Computed values

[DFT-PBEsol] NiAgGe2 (P2_1/m): density of states within about 0.2 eV of the Fermi energy = 0.367 states/eV per atom
[vdW-DF-cx] ZrNi2Ge (P6_3/mmc): density of states within about 0.2 eV of the Fermi energy = 0.723 states/eV per atom